Relaxed structures from a DFT study of interstitial Li at the Lomer edge dislocation in Ge (Fd-3m)

They can include metastable forms and reference structures, such as a clean host or a free molecule. Learned potentials proposed many of the starting structures, and made any amorphous part.

The defect in the dipole's cell (Ge560Li, charge +1), relaxed in r2SCAN:
561
Lattice="19.962 -20.1924 -2.0262 19.9653 20.1924 1.9898 0 0 16.0607" pbc="T T T"
Ge 20.049 -18.036 -0.018
Ge 22.153 -16.591 -0.021
Ge 18.173 -16.549 -0.018
Ge 20.486 -12.273 -0.019
Ge 24.498 -12.273 -0.024
Ge 16.584 -12.211 -0.014
Ge 12.657 -12.087 -0.012
Ge 26.568 -10.852 -0.026
Ge 10.644 -10.763 -0.01
Ge 14.66 -10.765 -0.014
Ge 18.557 -10.794 -0.016
Ge 22.496 -10.824 -0.022
Ge 8.646 -6.774 -0.008
Ge 12.639 -6.773 -0.012
Ge 16.513 -6.611 -0.014
Ge 20.383 -6.497 -0.02
Ge 24.417 -6.457 -0.024
Ge 28.577 -6.314 -0.027
Ge 32.673 -6.313 -0.03
Ge 10.642 -5.475 -0.01
Ge 6.783 -5.265 -0.008
Ge 14.502 -5.266 -0.012
Ge 18.347 -5.058 -0.018
Ge 22.325 -5.04 -0.02
Ge 26.405 -4.978 -0.025
Ge 34.826 -4.957 -0.032
Ge 30.624 -4.779 -0.028
Li 25.872 -2.018 -0.023
Ge 9.395 -1.312 -0.01
Ge 11.886 -1.313 -0.011
Ge 5.636 -0.823 -0.004
Ge 15.64 -0.822 -0.016
Ge 19.658 -0.756 -0.018
Ge 1.607 -0.747 -0.002
Ge 37.498 -0.693 -0.036
Ge 23.65 -0.649 -0.021
Ge 33.4 -0.556 -0.032
Ge 27.927 -0.515 -0.025
Ge 19.686 -19.444 1.99
Ge 22.333 -15.158 1.987
Ge 18.354 -15.132 1.991
Ge 20.393 -13.7 1.988
Ge 24.423 -13.74 1.984
Ge 16.518 -13.581 1.994
Ge 10.643 -9.428 1.997
Ge 14.659 -9.426 1.994
Ge 18.554 -9.401 1.992
Ge 22.494 -9.372 1.985
Ge 26.57 -9.348 1.982
Ge 30.613 -9.338 1.979
Ge 8.631 -8.104 1.999
Ge 12.654 -8.103 1.996
Ge 16.583 -7.981 1.993
Ge 20.483 -7.922 1.989
Ge 24.499 -7.926 1.983
Ge 28.584 -7.833 1.981
Ge 10.642 -4.175 1.998
Ge 6.87 -3.905 1.999
Ge 14.414 -3.906 1.996
Ge 18.159 -3.643 1.991
Ge 22.128 -3.611 1.987
Ge 26.291 -3.541 2.045
Ge 34.961 -3.497 1.977
Ge 30.637 -3.249 1.982
Ge 8.87 -2.599 1.998
Ge 12.413 -2.6 1.997
Ge 5.193 -2.219 2.003
Ge 16.088 -2.217 1.992
Ge 20.031 -2.153 1.994
Ge 24.023 -2.105 2.016
Ge 37.155 -2.11 1.972
Ge 28.265 -1.975 1.999
Ge 32.993 -1.968 1.978
Ge 8.273 1.97 2.001
Ge 13.009 1.971 1.994
Ge 4.106 2.112 2.005
Ge 17.177 2.115 1.992
Ge 21.193 2.175 2.003
Ge 25.152 2.226 1.997
Ge 36.065 2.223 1.975
Ge 28.837 2.615 1.999
Ge 32.387 2.607 1.985
Ge 10.64 3.24 1.998
Ge 6.302 3.495 2.001
Ge 14.978 3.498 1.995
Ge 19.085 3.612 1.992
Ge 23.078 3.65 1.987
Ge 26.83 3.911 1.981
Ge 34.39 3.91 1.979
Ge 30.615 4.182 1.983
Ge 8.62 7.825 1.999
Ge 12.672 7.826 1.997
Ge 16.754 7.923 1.994
Ge 20.766 7.924 1.989
Ge 24.667 7.984 1.984
Ge 28.597 8.105 1.982
Ge 10.646 9.333 1.998
Ge 14.684 9.344 1.995
Ge 18.755 9.372 1.992
Ge 22.695 9.402 1.985
Ge 26.592 9.428 1.983
Ge 24.738 13.583 1.983
Ge 16.836 13.738 1.993
Ge 20.864 13.7 1.989
Ge 22.901 15.135 1.987
Ge 18.924 15.159 1.99
Ge 20.048 -18.036 3.997
Ge 22.152 -16.592 3.994
Ge 18.172 -16.549 3.997
Ge 20.486 -12.272 3.996
Ge 24.498 -12.273 3.991
Ge 16.584 -12.211 4.002
Ge 12.657 -12.086 4.004
Ge 26.567 -10.851 3.991
Ge 10.643 -10.763 4.005
Ge 14.66 -10.764 4.002
Ge 18.557 -10.794 4
Ge 22.496 -10.823 3.993
Ge 8.646 -6.774 4.007
Ge 12.639 -6.773 4.003
Ge 16.513 -6.611 4.001
Ge 20.385 -6.495 3.996
Ge 24.41 -6.465 3.993
Ge 28.575 -6.32 3.992
Ge 32.669 -6.312 3.987
Ge 10.641 -5.475 4.005
Ge 6.783 -5.265 4.007
Ge 14.502 -5.266 4.003
Ge 18.347 -5.059 3.999
Ge 22.324 -5.037 4
Ge 26.402 -4.996 4.042
Ge 34.824 -4.957 3.985
Ge 30.619 -4.778 3.993
Ge 9.396 -1.312 4.005
Ge 11.887 -1.312 4.005
Ge 5.636 -0.823 4.011
Ge 15.644 -0.821 4
Ge 1.607 -0.747 4.013
Ge 19.673 -0.745 4.001
Ge 23.717 -0.674 4.014
Ge 37.498 -0.692 3.98
Ge 33.397 -0.552 3.985
Ge 27.83 -0.55 3.998
Ge 7.864 0.555 4.009
Ge 13.417 0.556 4.002
Ge 3.762 0.694 4.013
Ge 17.518 0.698 3.999
Ge 21.553 0.754 4.001
Ge 25.603 0.826 3.999
Ge 35.624 0.825 3.982
Ge 29.37 1.311 3.992
Ge 31.862 1.313 3.988
Ge 10.644 4.775 4.006
Ge 6.434 4.957 4.009
Ge 14.852 4.959 4.003
Ge 18.915 5.042 4.001
Ge 22.899 5.064 3.997
Ge 26.746 5.27 3.991
Ge 34.473 5.269 3.987
Ge 30.612 5.481 3.991
Ge 8.592 6.307 4.007
Ge 12.694 6.308 4.004
Ge 16.823 6.457 4.002
Ge 20.858 6.497 3.997
Ge 24.735 6.614 3.992
Ge 28.612 6.775 3.989
Ge 32.609 6.777 3.986
Ge 14.689 10.847 4.003
Ge 18.758 10.823 3.999
Ge 22.697 10.796 3.993
Ge 26.593 10.767 3.991
Ge 24.669 12.213 3.991
Ge 16.756 12.273 4.001
Ge 20.767 12.274 3.996
Ge 12.675 12.363 4.005
Ge 19.106 16.592 3.998
Ge 23.086 16.551 3.995
Ge 21.21 18.038 3.995
Ge 19.686 -19.444 6.005
Ge 22.333 -15.158 6.002
Ge 18.354 -15.132 6.005
Ge 20.392 -13.7 6.003
Ge 24.423 -13.74 5.999
Ge 16.517 -13.582 6.009
Ge 10.643 -9.428 6.012
Ge 14.659 -9.425 6.009
Ge 18.555 -9.4 6.007
Ge 22.493 -9.373 6.002
Ge 26.569 -9.347 5.998
Ge 30.613 -9.339 5.996
Ge 8.63 -8.103 6.014
Ge 12.654 -8.103 6.011
Ge 16.583 -7.98 6.009
Ge 20.483 -7.922 6.005
Ge 24.496 -7.927 6.004
Ge 28.585 -7.834 6.001
Ge 10.642 -4.175 6.013
Ge 6.87 -3.905 6.014
Ge 14.415 -3.906 6.011
Ge 18.163 -3.641 6.006
Ge 22.144 -3.6 6.005
Ge 26.267 -3.484 6.01
Ge 34.957 -3.495 5.992
Ge 30.62 -3.238 5.997
Ge 8.871 -2.599 6.013
Ge 12.414 -2.6 6.012
Ge 5.193 -2.219 6.018
Ge 16.09 -2.218 6.008
Ge 20.038 -2.155 6.006
Ge 24.059 -2.113 6.007
Ge 37.153 -2.11 5.987
Ge 28.245 -1.971 6.001
Ge 32.987 -1.968 5.992
Ge 8.273 1.97 6.016
Ge 13.011 1.971 6.009
Ge 4.105 2.111 6.02
Ge 17.179 2.115 6.006
Ge 21.2 2.164 6.007
Ge 25.155 2.225 6.004
Ge 36.064 2.222 5.99
Ge 28.837 2.603 5.997
Ge 32.384 2.601 5.996
Ge 10.64 3.239 6.013
Ge 6.302 3.495 6.016
Ge 14.98 3.497 6.01
Ge 19.093 3.605 6.006
Ge 23.08 3.645 6.003
Ge 26.835 3.907 5.997
Ge 34.386 3.906 5.993
Ge 30.611 4.175 5.995
Ge 8.62 7.826 6.014
Ge 12.672 7.827 6.012
Ge 16.754 7.923 6.009
Ge 20.767 7.923 6.004
Ge 24.668 7.983 6
Ge 28.597 8.105 5.997
Ge 10.645 9.333 6.013
Ge 14.684 9.344 6.011
Ge 18.755 9.372 6.007
Ge 22.695 9.402 6.001
Ge 26.593 9.428 5.998
Ge 24.737 13.584 5.999
Ge 16.835 13.739 6.009
Ge 20.863 13.701 6.004
Ge 22.901 15.135 6.002
Ge 18.923 15.159 6.005
Ge 20.048 -18.036 8.012
Ge 22.152 -16.592 8.009
Ge 18.172 -16.549 8.012
Ge 20.485 -12.274 8.011
Ge 24.498 -12.274 8.006
Ge 16.584 -12.211 8.015
Ge 12.657 -12.086 8.017
Ge 26.567 -10.852 8.005
Ge 10.643 -10.763 8.02
Ge 14.66 -10.764 8.016
Ge 18.557 -10.794 8.014
Ge 22.495 -10.825 8.008
Ge 8.646 -6.774 8.022
Ge 12.639 -6.773 8.018
Ge 16.513 -6.61 8.016
Ge 20.387 -6.494 8.01
Ge 24.421 -6.453 8.007
Ge 28.562 -6.308 8.003
Ge 32.666 -6.308 8.001
Ge 10.642 -5.475 8.02
Ge 6.783 -5.265 8.022
Ge 14.502 -5.266 8.018
Ge 18.348 -5.058 8.013
Ge 22.328 -5.037 8.01
Ge 26.398 -4.962 8.006
Ge 34.822 -4.957 7.999
Ge 30.613 -4.776 8.002
Ge 9.396 -1.312 8.021
Ge 11.888 -1.312 8.02
Ge 5.636 -0.823 8.026
Ge 15.646 -0.821 8.014
Ge 1.607 -0.747 8.028
Ge 19.678 -0.744 8.012
Ge 23.721 -0.688 8.009
Ge 37.496 -0.692 7.995
Ge 27.831 -0.551 8.006
Ge 33.394 -0.552 7.999
Ge 7.864 0.555 8.024
Ge 13.418 0.556 8.017
Ge 3.761 0.694 8.028
Ge 17.52 0.696 8.013
Ge 21.561 0.75 8.009
Ge 25.601 0.823 8.008
Ge 35.622 0.825 7.996
Ge 29.366 1.313 8.003
Ge 31.858 1.312 8.002
Ge 10.644 4.775 8.02
Ge 6.434 4.957 8.024
Ge 14.853 4.959 8.017
Ge 18.917 5.04 8.012
Ge 22.899 5.063 8.009
Ge 26.748 5.269 8.004
Ge 34.471 5.267 8
Ge 30.61 5.477 8.002
Ge 8.592 6.307 8.022
Ge 12.694 6.308 8.019
Ge 16.824 6.455 8.016
Ge 20.859 6.496 8.011
Ge 24.736 6.612 8.006
Ge 28.613 6.775 8.004
Ge 32.607 6.775 8
Ge 14.688 10.848 8.018
Ge 18.758 10.823 8.014
Ge 22.696 10.796 8.008
Ge 26.593 10.767 8.006
Ge 24.668 12.214 8.006
Ge 16.756 12.273 8.016
Ge 20.767 12.274 8.011
Ge 12.674 12.364 8.021
Ge 19.105 16.593 8.013
Ge 23.086 16.551 8.01
Ge 21.209 18.038 8.01
Ge 19.686 -19.444 10.02
Ge 22.333 -15.158 10.017
Ge 18.354 -15.132 10.02
Ge 20.392 -13.7 10.019
Ge 24.423 -13.74 10.014
Ge 16.518 -13.581 10.023
Ge 10.643 -9.428 10.027
Ge 14.658 -9.426 10.024
Ge 18.554 -9.4 10.022
Ge 22.493 -9.373 10.014
Ge 26.569 -9.347 10.012
Ge 30.613 -9.339 10.008
Ge 8.63 -8.104 10.029
Ge 12.654 -8.103 10.026
Ge 16.583 -7.981 10.023
Ge 20.483 -7.922 10.018
Ge 24.496 -7.927 10.01
Ge 28.585 -7.834 10.005
Ge 10.642 -4.175 10.028
Ge 6.87 -3.905 10.03
Ge 14.415 -3.906 10.026
Ge 18.163 -3.641 10.019
Ge 22.144 -3.6 10.014
Ge 26.267 -3.484 10.001
Ge 34.957 -3.495 10.006
Ge 30.619 -3.238 10.008
Ge 8.871 -2.599 10.028
Ge 12.414 -2.6 10.027
Ge 5.193 -2.219 10.033
Ge 16.09 -2.218 10.022
Ge 20.038 -2.154 10.018
Ge 24.059 -2.113 10.011
Ge 37.153 -2.11 10.002
Ge 28.245 -1.971 10.01
Ge 32.987 -1.969 10.005
Ge 8.273 1.97 10.031
Ge 13.011 1.971 10.024
Ge 4.105 2.111 10.035
Ge 17.179 2.115 10.019
Ge 21.2 2.163 10.012
Ge 25.156 2.225 10.01
Ge 36.064 2.223 10.004
Ge 28.837 2.603 10.008
Ge 32.384 2.602 10.008
Ge 10.64 3.24 10.028
Ge 6.302 3.495 10.031
Ge 14.98 3.497 10.024
Ge 19.093 3.605 10.019
Ge 23.079 3.644 10.016
Ge 26.835 3.907 10.011
Ge 34.386 3.906 10.007
Ge 30.611 4.176 10.009
Ge 8.62 7.825 10.03
Ge 12.672 7.826 10.027
Ge 16.754 7.922 10.023
Ge 20.767 7.923 10.018
Ge 24.668 7.984 10.013
Ge 28.597 8.105 10.011
Ge 10.646 9.332 10.028
Ge 14.684 9.344 10.025
Ge 18.755 9.372 10.022
Ge 22.695 9.402 10.015
Ge 26.593 9.428 10.013
Ge 24.737 13.584 10.014
Ge 16.834 13.739 10.024
Ge 20.863 13.701 10.019
Ge 22.901 15.135 10.017
Ge 18.923 15.159 10.02
Ge 20.049 -18.036 12.027
Ge 22.153 -16.592 12.024
Ge 18.173 -16.549 12.028
Ge 20.486 -12.272 12.027
Ge 24.498 -12.273 12.021
Ge 16.584 -12.211 12.031
Ge 12.657 -12.087 12.033
Ge 26.567 -10.851 12.019
Ge 10.644 -10.763 12.035
Ge 14.66 -10.765 12.032
Ge 18.557 -10.794 12.029
Ge 22.496 -10.823 12.023
Ge 8.646 -6.774 12.037
Ge 12.639 -6.773 12.033
Ge 16.513 -6.611 12.031
Ge 20.385 -6.496 12.025
Ge 24.411 -6.464 12.02
Ge 28.575 -6.32 12.015
Ge 32.669 -6.312 12.014
Ge 10.642 -5.475 12.035
Ge 6.783 -5.265 12.037
Ge 14.502 -5.266 12.033
Ge 18.347 -5.059 12.026
Ge 22.324 -5.037 12.019
Ge 26.402 -4.995 11.97
Ge 34.824 -4.958 12.013
Ge 30.619 -4.778 12.011
Ge 9.396 -1.312 12.036
Ge 11.887 -1.312 12.035
Ge 5.636 -0.823 12.041
Ge 15.644 -0.821 12.029
Ge 1.607 -0.747 12.043
Ge 19.673 -0.745 12.024
Ge 23.717 -0.674 12.004
Ge 37.498 -0.692 12.009
Ge 33.397 -0.552 12.012
Ge 27.83 -0.55 12.013
Ge 7.864 0.555 12.039
Ge 13.417 0.556 12.031
Ge 3.761 0.694 12.043
Ge 17.518 0.698 12.027
Ge 21.553 0.754 12.018
Ge 25.603 0.827 12.017
Ge 35.624 0.825 12.011
Ge 29.37 1.311 12.013
Ge 31.862 1.313 12.016
Ge 10.644 4.775 12.036
Ge 6.434 4.957 12.039
Ge 14.853 4.959 12.031
Ge 18.915 5.042 12.024
Ge 22.899 5.064 12.021
Ge 26.746 5.27 12.017
Ge 34.472 5.269 12.013
Ge 30.612 5.481 12.013
Ge 8.591 6.307 12.037
Ge 12.694 6.308 12.034
Ge 16.823 6.457 12.03
Ge 20.858 6.497 12.026
Ge 24.735 6.614 12.02
Ge 28.612 6.775 12.019
Ge 32.609 6.777 12.014
Ge 14.689 10.848 12.032
Ge 18.758 10.823 12.029
Ge 22.696 10.796 12.023
Ge 26.593 10.767 12.021
Ge 24.669 12.213 12.021
Ge 16.756 12.273 12.031
Ge 20.767 12.274 12.026
Ge 12.675 12.363 12.033
Ge 19.105 16.593 12.028
Ge 23.086 16.551 12.025
Ge 21.209 18.038 12.025
Ge 19.687 -19.443 14.035
Ge 22.333 -15.158 14.032
Ge 18.354 -15.132 14.036
Ge 20.393 -13.699 14.033
Ge 24.423 -13.74 14.029
Ge 16.518 -13.581 14.039
Ge 10.643 -9.428 14.043
Ge 14.659 -9.425 14.039
Ge 18.555 -9.4 14.037
Ge 22.494 -9.372 14.031
Ge 26.57 -9.348 14.027
Ge 30.613 -9.338 14.025
Ge 8.631 -8.104 14.045
Ge 12.654 -8.103 14.041
Ge 16.583 -7.98 14.039
Ge 20.483 -7.922 14.033
Ge 24.499 -7.926 14.03
Ge 28.584 -7.834 14.025
Ge 10.642 -4.175 14.043
Ge 6.87 -3.905 14.045
Ge 14.414 -3.906 14.041
Ge 18.159 -3.643 14.034
Ge 22.128 -3.612 14.032
Ge 26.289 -3.54 13.967
Ge 34.961 -3.497 14.021
Ge 30.637 -3.249 14.022
Ge 8.87 -2.599 14.043
Ge 12.413 -2.6 14.043
Ge 5.193 -2.219 14.048
Ge 16.087 -2.217 14.037
Ge 20.031 -2.153 14.03
Ge 24.022 -2.104 14.001
Ge 37.155 -2.11 14.017
Ge 28.265 -1.975 14.013
Ge 32.994 -1.968 14.019
Ge 8.273 1.97 14.047
Ge 13.009 1.971 14.039
Ge 17.177 2.115 14.034
Ge 21.194 2.175 14.016
Ge 25.152 2.226 14.018
Ge 36.065 2.223 14.019
Ge 28.837 2.615 14.007
Ge 32.387 2.607 14.019
Ge 10.64 3.24 14.043
Ge 6.302 3.495 14.046
Ge 14.978 3.498 14.039
Ge 19.086 3.611 14.034
Ge 23.078 3.65 14.032
Ge 26.83 3.911 14.027
Ge 34.39 3.91 14.021
Ge 30.615 4.182 14.021
Ge 8.62 7.826 14.045
Ge 12.672 7.827 14.042
Ge 16.754 7.922 14.038
Ge 20.767 7.924 14.033
Ge 24.667 7.984 14.028
Ge 28.597 8.105 14.026
Ge 10.645 9.333 14.043
Ge 14.684 9.344 14.04
Ge 18.755 9.372 14.037
Ge 22.695 9.402 14.03
Ge 26.593 9.428 14.028
Ge 24.737 13.583 14.029
Ge 16.835 13.739 14.038
Ge 20.863 13.701 14.034
Ge 22.901 15.135 14.032
Ge 18.923 15.159 14.035
Ge 4.105 2.111 14.05
Ge 13.415 0.557 16.047
Ge 17.511 0.7 16.043
Ge 21.499 0.786 16.04
Ge 25.589 0.844 16.038
Ge 35.626 0.826 16.027
Ge 31.883 1.323 16.032
Ge 29.396 1.376 16.033
Ge 14.852 4.959 16.047
Ge 18.915 5.042 16.043
Ge 22.897 5.065 16.04
Ge 26.746 5.272 16.034
Ge 34.472 5.268 16.03
Ge 30.61 5.478 16.032
Ge 12.693 6.308 16.049
Ge 16.823 6.457 16.046
Ge 20.857 6.498 16.042
Ge 24.734 6.614 16.036
Ge 28.613 6.776 16.034
Ge 32.608 6.776 16.031
Ge 14.689 10.847 16.048
Ge 18.758 10.823 16.045
Ge 22.696 10.796 16.038
Ge 26.593 10.767 16.036
Ge 24.669 12.213 16.037
Ge 16.756 12.273 16.046
Ge 20.767 12.274 16.041
Ge 12.676 12.363 16.048
Ge 19.106 16.592 16.044
Ge 23.086 16.551 16.04
Ge 21.209 18.038 16.04
Ge 7.864 0.555 16.054
Ge 3.762 0.694 16.058
Ge 10.644 4.775 16.051
Ge 6.434 4.957 16.054
Ge 8.592 6.307 16.052
